Calculated properties

Calculations on LiMgIrAl (F-43m) with DFT (PBEsol) yield a smallest principal value of the phonon-limited resistivity tensor at 300 K with spin-orbit coupling (SOC) of 6.79 μΩ·cm, a resistivity anisotropy ρ_max/ρ_min with SOC of 1, an electrical resistivity due to phonon scattering at 77 K in the Ziman approximation, with spin-orbit interaction of 1.00 μΩ·cm, a phonon-limited TCR at 300 K with SOC of 0.38 % per K, a Drude electron collision time at 300 K with spin-orbit effects included of 17.6 fs and a plasma frequency (PBEsol+SOC) of 6.39 eV.